| formula | space group | case | method | γ$_{surf}$ [J/m^2] |
|---|---|---|---|---|
| spinel MgCr$_{2}$O$_{4}$ (311) | - | - | DFT-r2SCAN | 2.03 |
| Pt$_{2}$CoAl (101) | P4/mmm, tetragonal | - | DFT-r2SCAN | 2.00 |
| GaTh$_{2}$N$_{2}$ (102) | P4/nmm, tetragonal | - | DFT (LDA) | 1.38 |
| V$_{5}$S$_{8}$ (10$\bar{1}$1) | P3m1, trigonal | - | DFT-r2SCAN | 0.52 |
| Cs$_{2}$HgCl$_{4}$ (101) | Pnma, orthorhombic | - | r²SCAN+rVV10 | 0.24 |
| W$_{7}$Te$_{12}$S$_{14}$ (0001) | P3, trigonal | - | DFT-r2SCAN | 0.03 |
| Ti$_{3}$Os$_{2}$SnO (100) | Fd$\bar{3}$m, cubic | - | DFT-r2SCAN | 1.82 |
| MoSn$_{16}$Ge$_{15}$Si$_{31}$As (001) | P1, triclinic | - | DFT-r2SCAN | 0.99 |
| Ga$_{37}$As$_{34}$ (10$\bar{1}$0) | P3m1, trigonal | - | r²SCAN+rVV10 | 0.67 |
| TiCuAg$_{2}$ (010) | Pmmn, orthorhombic | - | DFT-r2SCAN | 1.40 |
| NaY7Ag2Si6As4 | R3m | (0001) surface | DFT-r2SCAN | 1.27 |
| fluorite-type PtAl2 | Fm-3m | (111) surface | DFT-r2SCAN | 1.29 |